Relaxed structures from a DFT study of an extra Ar atom in amorphous TiN

They can include metastable forms, forms that only their symmetry keeps from distorting, and reference structures, such as a clean host or a free molecule. Many lattices were held, and may come from another functional. Learned potentials proposed many of the starting structures, and made any amorphous part.

A cell of the glass after its guest was taken out (60 N and 60 Ti atoms), relaxed in r2SCAN:
120
Lattice="11.0382 0.2259 -0.02 0.2262 10.638 0.0944 -0.0245 0.095 10.9159" pbc="T T T"
Ti 9.212 7.815 0.248
N 7.26 8.897 0.204
Ti 5.4 9.925 0.227
Ti 6.388 4.523 0.35
N 3.603 0.681 0.382
N 10.158 5.908 0.48
N 2.218 4.015 0.595
N 1.599 9.021 0.693
N 9.744 9.692 0.702
Ti 10.036 1.038 0.883
N 5.164 2.961 0.932
Ti 1.204 5.68 0.916
Ti 3.02 7.773 0.937
Ti 1.782 0.224 0.965
Ti 6.38 7.281 1.112
N 10.63 3.067 1.215
N 7.886 3.968 1.535
Ti 3.81 4.446 1.675
N 4.757 8.375 1.719
Ti 7.934 10.137 1.923
Ti 4.159 1.546 2.141
N 5.572 5.454 2.066
N 8.049 6.947 2.127
Ti 0.26 8.827 2.112
Ti 6.718 2.38 2.184
N 2.93 6.225 2.2
N 8.514 1.41 2.34
N 0.327 0.168 2.393
N 5.924 0.441 2.351
Ti 1.308 3.162 2.361
Ti 9.92 6.263 2.49
Ti 9.419 3.219 2.67
N 0.6 4.987 2.736
N 3.242 3.247 3.118
Ti 7.362 5.224 3.064
Ti 4.632 6.686 3.243
Ti 5.323 9.474 3.284
Ti 1.503 6.699 3.516
N 10.636 7.743 3.494
Ti 9.827 0.535 3.626
N 2.042 8.617 3.675
N 8.733 9.703 3.712
Ti 7.653 8.059 3.892
N 9.165 4.864 4.018
N 0.506 2.399 4.118
N 6.753 3.02 4.157
Ti 4.909 3.787 4.191
Ti 1.787 10.463 4.164
Ti 7.148 0.761 4.294
Ti 0.128 4.41 4.629
N 5.71 7.914 4.657
Ti 2.536 2.507 4.784
N 4.288 5.52 5.048
Ti 10.188 8.782 5.057
N 8.852 1.486 5.187
N 4.772 8.842 5.228
N 1.447 6.054 5.31
N 11.109 10.589 5.265
Ti 8.357 3.407 5.381
Ti 2.826 8.189 5.487
N 4.407 2.456 5.608
Ti 4.227 0.355 5.689
Ti 10.692 2.018 5.745
Ti 5.974 6.131 5.788
Ti 8.659 6.09 5.822
N 8.45 8.089 5.865
N 2.581 9.984 6.082
N 6.286 0.484 6.213
N 2.202 3.609 6.345
N 10.279 4.113 6.357
Ti 6.604 8.878 6.431
Ti 6.193 2.567 6.454
N 7.153 4.646 6.613
Ti 2.947 5.495 6.587
Ti 11.115 6.325 6.725
N 0.172 8.064 6.9
Ti 8.221 0.508 7.024
Ti 0.642 9.998 7.125
N 3.152 7.474 7.345
N 0.608 1.419 7.49
Ti 3.665 2.76 7.547
N 6.053 7.103 7.548
N 8.352 2.377 7.579
Ti 0.78 3.475 7.716
N 3.666 0.741 7.765
N 9.347 6.278 7.826
Ti 3.448 9.394 7.914
Ti 8.864 4.281 7.994
Ti 9.391 8.365 8.007
Ti 5.593 0.219 8.223
N 4.087 5.005 8.22
N 1.229 5.471 8.193
N 7.546 9.514 8.186
N 5.473 2.705 8.331
Ti 6.078 5.105 8.414
N 9.944 10.393 8.441
Ti 1.398 7.541 8.627
Ti 1.894 0.94 8.884
Ti 10.036 1.685 8.909
N 1.804 9.551 8.858
Ti 4.251 6.944 8.963
N 2.45 2.836 9.194
Ti 7.205 2.343 9.253
N 10.418 3.773 9.267
Ti 6.62 8.084 9.259
N 4.88 9.081 9.39
Ti 2.547 4.856 9.538
Ti 10.56 5.924 9.47
N 7.571 4.319 9.589
N 10.669 7.925 9.655
Ti 8.237 10.41 9.969
N 6.102 0.832 10.103
Ti 11.213 9.794 10.064
Ti 4.552 2.157 10.233
N 5.958 6.401 10.224
N 2.678 6.753 10.287
N 0.496 0.952 10.4
N 8.669 1.813 10.45
Ti 0.826 2.967 10.56
Ti 9.086 3.792 10.852

A cell of the glass with one added Ar atom (1 Ar, 60 N and 60 Ti atoms), relaxed in r2SCAN:
121
Lattice="11.0382 0.2259 -0.02 0.2262 10.638 0.0944 -0.0245 0.095 10.9159" pbc="T T T"
N 3.514 0.659 0.186
Ti 9.237 7.646 0.231
N 7.221 8.868 0.3
Ti 5.398 9.998 0.378
N 10.351 5.77 0.482
N 4.956 3.088 0.597
N 2.154 4.054 0.626
Ti 3.269 7.949 0.56
Ti 6.982 1.749 0.794
N 9.756 9.574 0.754
Ti 10.073 0.952 0.908
Ti 1.338 5.791 0.927
N 1.66 8.899 0.891
Ti 1.801 0.174 1.117
N 10.57 3.002 1.243
N 7.698 3.667 1.232
Ti 6.358 7.163 1.195
Ti 3.866 4.619 1.636
N 8.107 6.621 1.686
N 4.795 8.448 1.831
Ti 4.119 1.73 1.859
N 5.867 0.517 2.042
Ti 7.967 9.916 1.952
N 2.855 6.478 2.133
N 8.416 1.157 2.155
Ti 1.29 3.172 2.336
Ti 0.196 8.827 2.261
Ti 9.916 6.078 2.397
N 0.267 0.181 2.482
Ti 9.11 2.973 2.518
N 5.421 5.625 2.579
Ti 7.246 4.886 2.656
N 0.717 4.901 2.894
N 3.403 3.37 3.033
Ti 4.958 9.857 3.186
Ti 4.314 7.042 3.317
N 9.065 4.768 3.501
N 10.411 7.627 3.462
N 3.333 0.497 3.587
Ti 1.323 6.688 3.553
Ti 9.683 0.475 3.665
Ti 7.052 1.15 3.79
N 1.62 8.61 3.94
N 8.415 9.781 3.889
N 6.693 3.407 4.128
Ti 4.905 4.197 4.25
N 0.896 2.139 4.348
Ar 7.418 6.93 4.267
Ti 1.599 10.501 4.384
N 9.021 2.126 4.477
Ti 2.859 2.269 4.509
N 5.076 8.727 4.785
Ti 0.898 4.19 4.884
Ti 8.585 3.887 5.064
Ti 10.127 8.777 5.089
N 4.464 5.87 5.233
Ti 7.06 9.357 5.227
N 1.497 6.073 5.351
N 4.547 2.392 5.49
N 10.676 10.676 5.563
Ti 4.404 10.751 5.727
Ti 10.61 2.071 5.825
Ti 2.098 8.045 5.792
N 6.537 0.502 5.946
Ti 6.364 2.535 6.066
N 2.327 3.582 6.156
N 10.462 4.162 6.194
N 2.536 10.016 6.201
Ti 5.018 7.443 6.266
N 8.594 8.567 6.31
N 7.422 4.567 6.463
Ti 2.947 5.509 6.655
Ti 10.999 6.21 6.703
Ti 7.802 6.694 6.66
N 0.32 8.003 6.882
Ti 8.692 10.749 7.14
Ti 0.732 10.021 7.21
N 8.743 2.105 7.416
Ti 3.77 2.805 7.371
N 3.322 7.443 7.41
N 0.693 1.37 7.528
Ti 0.95 3.382 7.717
Ti 9.078 4.13 7.787
N 3.817 0.7 7.929
Ti 6.061 4.599 7.879
N 9.29 6.239 7.92
N 6.26 6.776 7.872
Ti 5.825 0.329 7.975
N 5.661 2.528 8.023
N 1.244 5.44 8.119
Ti 3.551 9.36 8.052
N 4.103 4.795 8.206
Ti 9.472 8.365 8.232
N 7.554 9.602 8.367
Ti 1.566 7.451 8.637
N 10.055 10.287 8.62
Ti 10.138 1.594 8.906
N 1.855 9.475 8.942
Ti 2.002 0.891 9.011
Ti 7.372 2.282 8.972
Ti 4.444 6.744 9.02
N 2.507 2.791 9.178
N 10.539 3.676 9.223
N 7.567 4.211 9.285
Ti 7.724 6.145 9.287
Ti 6.534 8.342 9.41
Ti 2.575 4.757 9.528
Ti 10.62 5.858 9.471
N 10.848 7.816 9.721
N 4.575 8.772 9.799
Ti 4.523 2.001 9.907
N 6.185 0.818 10.02
Ti 8.306 10.384 10.106
Ti 0.273 9.449 10.197
N 2.718 6.615 10.263
N 8.694 1.743 10.394
N 0.572 0.869 10.479
N 5.987 6.408 10.46
Ti 0.857 2.901 10.615
Ti 9.144 3.805 10.721
Ti 6.278 4.436 10.887

A cell of the glass after its guest was taken out (60 N and 60 Ti atoms), relaxed in r2SCAN:
120
Lattice="11.0382 0.2259 -0.02 0.2262 10.638 0.0944 -0.0245 0.095 10.9159" pbc="T T T"
N 3.529 0.676 0.214
Ti 9.232 7.661 0.251
N 7.232 8.885 0.311
Ti 5.399 9.999 0.381
N 10.312 5.811 0.524
Ti 3.268 7.936 0.547
N 4.993 3.081 0.636
N 2.158 4.042 0.625
Ti 6.977 1.783 0.819
N 1.663 8.902 0.845
N 9.763 9.587 0.755
Ti 10.076 0.973 0.904
Ti 1.317 5.775 0.932
Ti 1.799 0.172 1.062
N 10.561 3.016 1.25
N 7.705 3.754 1.288
Ti 6.366 7.204 1.266
Ti 3.858 4.625 1.639
N 4.778 8.47 1.807
Ti 4.139 1.733 1.885
N 8.102 6.757 1.889
Ti 7.968 9.913 1.973
N 5.876 0.524 2.05
N 2.888 6.461 2.103
N 8.417 1.177 2.163
Ti 0.241 8.825 2.246
Ti 1.286 3.173 2.336
N 0.306 0.175 2.459
Ti 9.095 3.004 2.533
Ti 9.912 6.141 2.466
N 5.449 5.615 2.57
Ti 7.291 5.008 2.749
N 0.729 4.908 2.887
N 3.412 3.376 3.042
Ti 4.97 9.85 3.173
Ti 4.35 7.048 3.325
Ti 1.388 6.683 3.536
N 10.499 7.664 3.494
N 3.379 0.521 3.622
Ti 9.731 0.49 3.634
N 9.098 4.819 3.588
Ti 7.071 1.16 3.805
N 1.777 8.591 3.889
N 8.485 9.761 3.893
N 6.713 3.348 4.132
Ti 4.941 4.196 4.238
N 0.898 2.152 4.315
Ti 1.665 10.461 4.353
N 9.034 2.108 4.486
Ti 2.863 2.291 4.521
N 5.072 8.69 4.747
Ti 0.872 4.207 4.878
Ti 8.566 3.864 5.086
Ti 10.048 8.794 5.067
Ti 7.069 9.249 5.138
N 4.413 5.854 5.2
N 1.476 6.075 5.353
N 4.554 2.383 5.503
N 10.732 10.656 5.507
Ti 4.438 10.738 5.721
Ti 10.641 2.062 5.783
Ti 2.096 8.028 5.798
N 6.521 0.422 5.93
Ti 6.376 2.497 6.091
N 2.307 3.577 6.157
N 10.454 4.146 6.208
Ti 5.049 7.405 6.21
N 2.54 10.006 6.192
N 8.531 8.474 6.268
N 7.378 4.531 6.458
Ti 2.949 5.507 6.64
Ti 7.742 6.621 6.557
Ti 10.986 6.208 6.716
N 0.294 7.995 6.865
Ti 8.616 10.769 7.147
Ti 0.723 10.007 7.183
N 8.696 2.104 7.413
Ti 3.76 2.794 7.369
N 3.327 7.427 7.4
N 0.67 1.365 7.513
Ti 0.933 3.379 7.713
Ti 9.068 4.129 7.795
N 3.8 0.687 7.918
Ti 6.038 4.573 7.894
N 9.267 6.23 7.894
N 6.272 6.762 7.852
Ti 5.803 0.305 8.001
N 5.637 2.512 8.044
Ti 3.534 9.344 8.033
N 1.225 5.435 8.126
N 4.088 4.789 8.191
Ti 9.443 8.356 8.206
N 7.545 9.579 8.378
Ti 1.547 7.444 8.647
N 10.032 10.287 8.591
Ti 10.113 1.592 8.9
N 1.836 9.473 8.915
Ti 1.984 0.892 8.965
Ti 7.353 2.285 8.988
Ti 4.449 6.741 9.008
N 2.496 2.787 9.176
N 10.521 3.678 9.223
N 7.548 4.218 9.304
Ti 7.717 6.145 9.251
Ti 6.536 8.33 9.45
Ti 2.567 4.755 9.528
Ti 10.595 5.858 9.493
N 10.813 7.82 9.708
N 4.58 8.78 9.786
Ti 4.524 2.025 9.927
N 6.178 0.83 10.04
Ti 8.293 10.394 10.112
N 2.707 6.616 10.245
Ti 0.244 9.451 10.177
N 8.681 1.755 10.404
N 0.564 0.872 10.452
N 6.046 6.45 10.486
Ti 0.845 2.903 10.604
Ti 9.127 3.824 10.734
Ti 6.284 4.481 10.932

A cell of the glass after its guest was taken out (60 N and 60 Ti atoms), relaxed in r2SCAN:
120
Lattice="11.0382 0.2259 -0.02 0.2262 10.638 0.0944 -0.0245 0.095 10.9159" pbc="T T T"
N 7.278 8.794 0.24
Ti 9.255 7.704 0.313
N 3.601 0.589 0.416
Ti 6.357 4.464 0.357
Ti 5.444 9.92 0.387
N 10.091 5.783 0.535
N 2.141 3.994 0.635
N 1.619 8.993 0.699
N 9.752 9.634 0.711
N 5.081 2.956 0.804
Ti 1.758 0.206 0.926
Ti 10.024 1.026 0.899
Ti 3.063 7.768 0.902
Ti 6.984 1.767 0.963
Ti 1.18 5.671 0.968
Ti 6.35 7.212 1.18
N 10.53 3.022 1.33
N 7.779 3.785 1.527
Ti 3.787 4.45 1.643
N 4.76 8.388 1.787
Ti 7.977 9.868 1.956
Ti 4.212 1.524 2.105
Ti 0.257 8.761 2.091
N 5.946 0.352 2.156
N 5.526 5.376 2.154
N 2.938 6.243 2.166
N 8.058 6.951 2.184
N 8.438 1.2 2.273
N 0.374 0.107 2.412
Ti 1.268 3.114 2.381
Ti 9.126 3.057 2.729
Ti 9.902 6.18 2.664
N 0.661 4.903 2.865
N 3.371 3.247 3.073
Ti 7.314 5.187 3.059
Ti 4.616 6.772 3.287
Ti 5.206 9.558 3.336
Ti 1.525 6.667 3.496
N 10.714 7.707 3.49
Ti 9.833 0.413 3.596
N 2.136 8.535 3.834
N 8.767 9.604 3.767
N 3.686 0.478 3.867
Ti 7.149 1.102 3.994
N 9.076 4.828 3.988
Ti 7.58 7.981 3.982
N 0.851 2.229 4.225
Ti 4.992 3.927 4.177
N 6.748 3.097 4.293
Ti 1.91 10.38 4.262
N 9.025 1.847 4.698
Ti 2.789 2.383 4.69
N 5.639 8.084 4.722
Ti 0.695 4.283 4.864
N 4.248 5.559 5.023
Ti 10.159 8.724 5.069
N 1.44 6.091 5.345
N 11.035 10.578 5.317
Ti 8.447 3.57 5.364
Ti 10.759 2.022 5.689
N 4.511 2.542 5.697
Ti 4.282 0.45 5.823
Ti 5.889 6.273 5.785
Ti 2.071 8.025 5.828
Ti 8.523 6.242 5.927
N 8.439 8.295 6.005
N 6.346 0.459 6.105
N 2.18 3.616 6.212
N 2.605 9.981 6.167
N 10.375 4.123 6.304
Ti 6.309 2.553 6.481
Ti 6.603 8.776 6.513
N 7.151 4.695 6.628
Ti 2.995 5.538 6.555
Ti 11.073 6.27 6.748
N 0.264 8.036 6.894
Ti 8.187 0.379 7.074
Ti 0.633 10.038 7.162
N 3.18 7.463 7.368
N 0.565 1.424 7.501
N 8.394 2.329 7.476
Ti 3.694 2.938 7.535
N 6.097 7.076 7.622
Ti 0.815 3.463 7.74
N 9.322 6.28 7.869
Ti 3.468 9.392 7.902
N 3.73 0.8 7.951
Ti 8.893 4.283 7.986
Ti 9.449 8.351 8.002
N 4.072 4.975 8.209
N 1.213 5.464 8.209
N 7.531 9.495 8.282
N 5.502 2.764 8.352
Ti 6.112 5.055 8.4
Ti 5.848 10.785 8.385
N 9.949 10.366 8.494
Ti 1.428 7.503 8.7
Ti 1.885 0.957 8.867
Ti 9.985 1.673 8.929
N 1.801 9.553 8.867
Ti 4.26 6.906 8.953
Ti 7.221 2.363 9.171
N 2.434 2.839 9.226
N 10.413 3.749 9.28
Ti 6.614 8.055 9.348
N 4.907 9.057 9.431
Ti 10.576 5.902 9.486
N 7.602 4.34 9.587
Ti 2.511 4.832 9.556
N 10.713 7.868 9.735
Ti 4.466 2.072 10.101
Ti 11.203 9.757 10.083
Ti 8.242 10.365 10.052
N 6.156 0.849 10.154
N 5.908 6.356 10.287
N 2.691 6.73 10.286
N 0.479 0.93 10.398
N 8.618 1.798 10.487
Ti 0.777 2.943 10.611
Ti 9.138 3.995 10.921

A cell of the glass after its guest was taken out (60 N and 60 Ti atoms), relaxed in r2SCAN:
120
Lattice="11.0382 0.2259 -0.02 0.2262 10.638 0.0944 -0.0245 0.095 10.9159" pbc="T T T"
N 7.277 8.86 0.225
Ti 5.419 9.895 0.232
Ti 9.23 7.772 0.281
N 3.63 0.63 0.422
Ti 6.417 4.543 0.365
N 10.117 5.854 0.493
N 2.223 4.013 0.589
N 1.599 8.973 0.683
N 9.738 9.694 0.685
Ti 1.785 0.188 0.92
Ti 10.058 1.036 0.877
N 5.176 2.99 0.877
Ti 1.202 5.686 0.895
Ti 3.06 7.763 0.901
N 10.644 3.045 1.228
Ti 6.368 7.271 1.155
N 7.893 3.959 1.555
Ti 3.824 4.453 1.674
N 4.77 8.405 1.752
Ti 0.187 8.783 2.024
Ti 7.962 10.11 1.957
N 5.562 5.466 2.134
N 2.947 6.226 2.147
Ti 4.154 1.547 2.206
Ti 6.725 2.353 2.159
N 8.036 6.94 2.186
Ti 1.304 3.192 2.346
N 0.431 0.081 2.418
N 5.968 0.415 2.359
N 8.545 1.39 2.373
Ti 9.918 6.275 2.532
Ti 9.417 3.202 2.685
N 0.602 4.978 2.723
N 3.26 3.277 3.109
Ti 7.365 5.2 3.083
Ti 4.595 6.772 3.28
Ti 5.197 9.536 3.333
Ti 1.533 6.646 3.483
N 10.741 7.761 3.501
Ti 9.925 0.51 3.615
N 8.745 9.685 3.727
N 3.566 0.458 3.832
N 2.347 8.421 3.839
Ti 7.611 8.031 3.923
N 9.167 4.858 4.04
N 0.54 2.414 4.094
N 6.795 3.009 4.131
Ti 4.963 3.82 4.186
Ti 7.241 0.805 4.294
Ti 2 10.24 4.257
Ti 0.143 4.412 4.644
N 5.667 8.033 4.684
Ti 2.61 2.463 4.753
N 4.278 5.525 5.008
Ti 10.139 8.791 5.029
N 8.921 1.476 5.187
N 1.393 5.985 5.303
N 11.183 10.555 5.258
Ti 8.382 3.396 5.402
Ti 10.755 2.006 5.717
N 4.462 2.515 5.657
Ti 5.912 6.253 5.75
Ti 4.213 0.45 5.781
Ti 8.612 6.086 5.833
Ti 2.057 7.939 5.829
N 8.435 8.098 5.889
N 2.64 9.872 6.131
N 6.291 0.446 6.193
N 2.189 3.567 6.312
N 10.283 4.078 6.362
Ti 6.649 8.813 6.449
Ti 6.238 2.552 6.503
Ti 2.998 5.459 6.527
N 7.134 4.653 6.596
Ti 11.088 6.25 6.758
N 0.259 8.012 6.855
Ti 8.223 0.487 7.035
Ti 0.601 10.005 7.169
N 3.157 7.401 7.357
N 0.604 1.401 7.496
N 8.333 2.363 7.581
Ti 3.676 2.815 7.569
N 6.078 7.08 7.585
Ti 0.792 3.439 7.717
N 3.675 0.74 7.817
N 9.319 6.267 7.847
Ti 9.435 8.363 7.929
Ti 3.454 9.344 7.86
Ti 8.878 4.274 8.001
N 4.106 4.947 8.199
N 1.221 5.432 8.214
N 7.557 9.492 8.22
Ti 5.832 10.811 8.325
N 5.492 2.668 8.361
Ti 6.109 5.092 8.388
N 9.944 10.383 8.463
Ti 1.422 7.48 8.692
N 1.805 9.52 8.849
Ti 1.911 0.92 8.871
Ti 10.044 1.673 8.931
Ti 4.261 6.912 8.936
N 2.443 2.817 9.199
Ti 7.225 2.327 9.267
N 10.422 3.749 9.273
Ti 6.633 8.051 9.286
N 4.893 9.053 9.412
Ti 2.549 4.827 9.524
Ti 10.549 5.897 9.489
N 7.574 4.309 9.601
N 10.663 7.893 9.674
Ti 8.243 10.387 9.993
N 6.127 0.798 10.113
Ti 0.178 9.54 10.075
Ti 4.569 2.089 10.243
N 5.957 6.382 10.251
N 2.69 6.728 10.275
N 0.503 0.925 10.384
N 8.68 1.802 10.477
Ti 0.836 2.95 10.569
Ti 9.107 3.82 10.874

A cell of the glass after its guest was taken out (60 N and 60 Ti atoms), relaxed in r2SCAN:
120
Lattice="11.0382 0.2259 -0.02 0.2262 10.638 0.0944 -0.0245 0.095 10.9159" pbc="T T T"
Ti 9.198 7.716 0.31
N 7.254 8.83 0.271
Ti 6.346 4.476 0.375
Ti 5.415 9.936 0.424
N 3.556 0.636 0.479
N 10.073 5.825 0.523
N 2.143 4.031 0.596
N 9.673 9.705 0.613
Ti 3.134 7.815 0.77
N 1.53 8.868 0.763
Ti 1.72 0.129 0.929
Ti 9.993 1.043 0.886
N 5.086 2.963 0.907
Ti 1.225 5.712 0.929
Ti 6.965 1.808 1.046
Ti 6.367 7.228 1.191
N 10.563 3.039 1.283
N 7.784 3.808 1.548
Ti 3.796 4.468 1.646
N 4.787 8.429 1.746
N 2.899 6.312 2.031
Ti 11.047 9.054 1.966
Ti 7.969 9.933 1.989
N 5.923 0.39 2.238
Ti 4.186 1.565 2.155
N 5.532 5.397 2.166
N 8.042 6.883 2.178
N 0.361 0.069 2.398
N 8.46 1.249 2.377
Ti 1.256 3.212 2.358
Ti 9.937 6.296 2.647
Ti 9.195 3.107 2.657
N 0.673 5.029 2.774
N 3.294 3.325 3.107
Ti 7.311 5.182 3.105
Ti 4.546 6.863 3.2
N 11.087 7.786 3.419
Ti 5.119 9.589 3.374
Ti 9.851 0.385 3.628
N 9.028 9.412 3.588
Ti 1.699 6.636 3.665
N 3.497 0.575 3.852
N 2.878 8.36 3.875
N 9.15 4.765 3.988
Ti 7.601 7.978 3.993
Ti 7.095 1.16 4.114
N 0.623 2.404 4.142
Ti 4.917 4.02 4.231
N 6.696 3.114 4.328
Ti 2.102 10.081 4.346
Ti 0.102 4.349 4.614
Ti 2.648 2.447 4.711
N 5.673 8.041 4.734
N 4.104 5.815 5.036
N 8.887 1.512 5.059
Ti 10.254 8.593 5.051
N 11.194 10.454 5.229
N 1.262 5.848 5.325
Ti 8.413 3.447 5.426
Ti 3.78 8.131 5.596
Ti 10.748 1.963 5.7
N 4.44 2.567 5.673
Ti 4.264 0.441 5.82
Ti 5.947 6.184 5.766
Ti 8.566 6.199 5.85
N 8.445 8.29 5.955
N 6.298 0.5 6.148
N 2.726 9.849 6.155
N 2.163 3.528 6.319
N 10.288 4.061 6.363
Ti 6.231 2.63 6.499
Ti 6.607 8.797 6.54
N 7.157 4.674 6.643
Ti 2.836 5.563 6.598
Ti 11.033 6.247 6.751
Ti 8.188 0.476 7.014
N 0.156 7.997 6.952
Ti 0.75 9.902 7.064
N 3.139 7.462 7.39
N 0.569 1.351 7.485
N 8.322 2.37 7.542
Ti 3.653 2.869 7.547
N 6.09 7.072 7.62
Ti 0.784 3.426 7.714
N 3.671 0.762 7.872
N 9.292 6.28 7.862
Ti 8.859 4.288 8.009
Ti 9.378 8.352 8.007
Ti 3.495 9.386 8.013
N 4.047 4.962 8.154
N 1.196 5.431 8.19
Ti 5.603 0.235 8.318
N 7.485 9.542 8.271
N 5.461 2.714 8.381
Ti 6.078 5.066 8.422
N 9.915 10.372 8.43
Ti 1.414 7.506 8.599
Ti 1.853 0.927 8.864
Ti 9.964 1.675 8.935
N 1.781 9.53 8.885
Ti 4.278 6.878 8.954
Ti 7.193 2.398 9.226
N 2.413 2.82 9.215
N 10.405 3.75 9.283
Ti 6.582 8.078 9.362
Ti 2.515 4.829 9.527
Ti 10.552 5.914 9.486
N 4.868 9.062 9.491
N 7.582 4.365 9.612
N 10.667 7.878 9.685
Ti 11.139 9.762 10.002
Ti 8.198 10.386 10.053
N 6.127 0.885 10.211
Ti 4.459 2.134 10.192
N 2.693 6.723 10.217
N 5.901 6.377 10.305
N 0.459 0.912 10.403
N 8.597 1.833 10.513
Ti 0.782 2.934 10.595
Ti 9.123 3.99 10.903

A cell of the glass after its guest was taken out (60 N and 60 Ti atoms), relaxed in r2SCAN:
120
Lattice="11.0382 0.2259 -0.02 0.2262 10.638 0.0944 -0.0245 0.095 10.9159" pbc="T T T"
Ti 9.191 7.76 0.212
Ti 6.315 4.565 0.295
N 7.236 9.003 0.294
N 3.545 0.764 0.509
N 2.154 4.074 0.516
N 10.269 5.926 0.512
Ti 3.294 7.954 0.489
N 9.701 9.757 0.576
Ti 5.414 10.054 0.553
Ti 10.076 1.098 0.817
Ti 1.355 5.852 0.84
N 1.538 8.767 0.754
N 5.141 3.004 0.914
Ti 2.002 10.671 0.987
N 10.638 3.095 1.151
Ti 6.427 7.327 1.164
N 7.834 3.99 1.483
Ti 3.818 4.532 1.578
N 4.882 8.462 1.825
N 2.955 6.407 1.926
N 8.129 6.913 1.95
Ti 11.011 9.119 1.982
Ti 8.087 10.123 1.988
Ti 6.706 2.367 2.105
Ti 4.151 1.623 2.22
N 5.554 5.484 2.155
N 8.546 1.41 2.336
Ti 1.252 3.338 2.28
N 0.468 0.087 2.357
N 5.951 0.347 2.407
Ti 9.999 6.332 2.436
Ti 9.357 3.26 2.568
N 0.751 5.121 2.724
Ti 7.402 5.365 2.935
N 3.221 3.353 3.026
Ti 4.464 6.891 3.146
N 10.981 7.835 3.442
Ti 4.95 9.593 3.5
Ti 9.997 0.612 3.577
Ti 1.644 6.709 3.62
N 9 9.658 3.586
N 3.362 0.582 3.815
N 2.87 8.376 3.826
N 9.158 4.98 3.937
N 0.467 2.439 3.985
N 6.727 2.977 4.062
Ti 4.938 3.965 4.098
Ti 7.256 0.844 4.198
Ti 2.03 10.061 4.321
Ti 11.116 4.643 4.529
Ti 2.576 2.442 4.626
N 5.58 8.013 4.777
N 4.031 5.807 4.928
Ti 10.149 8.779 4.983
N 8.919 1.531 5.144
Ti 8.421 3.509 5.236
N 11.172 10.516 5.225
N 1.19 5.901 5.282
N 4.408 2.523 5.514
Ti 3.684 8.129 5.59
Ti 10.784 2 5.677
Ti 5.853 6.24 5.722
Ti 4.163 0.379 5.76
Ti 8.42 6.34 5.815
N 8.494 8.323 6.017
N 6.293 0.407 6.075
Ti 6.21 2.504 6.172
N 2.125 3.493 6.224
N 2.661 9.779 6.154
N 10.29 4.027 6.293
N 7.146 4.51 6.434
Ti 6.612 8.863 6.4
Ti 2.772 5.526 6.491
Ti 10.934 6.261 6.737
N 11.178 8.211 6.88
Ti 8.236 0.445 6.992
Ti 0.777 9.856 7.032
N 0.605 1.332 7.449
N 3.197 7.394 7.404
Ti 3.632 2.798 7.452
N 8.413 2.269 7.588
Ti 0.776 3.421 7.664
N 6.232 6.927 7.701
N 3.641 0.673 7.772
N 9.196 6.245 7.816
Ti 8.914 4.144 7.877
Ti 5.908 4.509 8.037
N 3.994 4.838 7.964
Ti 9.34 8.419 8.037
Ti 5.618 0.445 8.129
N 1.176 5.425 8.11
Ti 3.529 9.296 8.067
N 5.505 2.532 8.175
N 7.425 9.634 8.241
N 9.931 10.35 8.409
Ti 1.435 7.445 8.565
Ti 1.886 0.894 8.82
N 1.783 9.483 8.849
Ti 10.04 1.626 8.866
Ti 4.41 6.706 8.943
N 2.45 2.784 9.134
Ti 7.621 6.217 9.107
Ti 7.226 2.347 9.243
N 10.428 3.722 9.221
N 7.444 4.305 9.446
Ti 2.547 4.792 9.446
Ti 6.425 8.401 9.415
Ti 10.516 5.887 9.49
N 10.682 7.873 9.615
N 4.528 8.861 9.783
Ti 11.166 9.738 9.991
Ti 8.197 10.451 10.024
N 6.04 0.867 10.107
N 2.716 6.659 10.146
Ti 4.514 2.146 10.252
N 0.529 0.894 10.36
N 8.676 1.805 10.436
N 6.042 6.575 10.386
Ti 0.834 2.93 10.508
Ti 9.059 3.829 10.779
